Crystal	Symmetry	Case	Functional	Mean electron effective mass [electron masses]
beryllium mercury selenide Be3HgSe4	P-43m	-	HSE06	0.17
CdZrN2	I41/amd	-	PBEsol	0.22
MgCdHg4S6	Cm	-0.8% uniaxial strain along [100]	PBEsol	0.05
Be2Cd3STe4	Cm	+1.5% shear strain between [010] and [100]	PBEsol	0.14
magnesium cadmium zinc telluride MgCd4Zn2Te7	Imm2	+2% uniaxial strain along [100]	PBEsol	0.08
potassium tantalum nitride KTaN2	Fd-3m	-	PBEsol	0.46
Al3In4P6Sb	R3m	-	PBEsol	0.10
BeNa2GeP2	P3m1	-	PBEsol	0.38